## ZrTaIr2Si2 in Pmn21, neutral Zr vacancy, 24-atom cell, from the pure elements
r2SCAN results
E<sub>form</sub>: 4.2 eV

## Sn<sub>4</sub>Si<sub>4</sub>C<sub>5</sub>Ge<sub>3</sub> in #6, neutral Sn vacancy defect (Vac<sub>Sn</sub>) (site 1 of 4), 32 atoms per supercell, pure elements as reference
PBEsol results
E<sub>form</sub>: 2.7 eV

## Al<sub>2</sub>Hf<sub>4</sub>CN in #164, neutral interstitial Al (Al<sub>i</sub>), 32 atoms per supercell, pure elements as reference
PBEsol results
E<sub>form</sub>: 0.4 eV

## Hg2Zn3S5 in P1, neutral Hg-on-S antisite (site 2 of 5), 30-atom cell, from the pure elements
WC results
remark: doubtful: it includes the strain energy of another functional's geometry
E<sub>form</sub>: 5.3 eV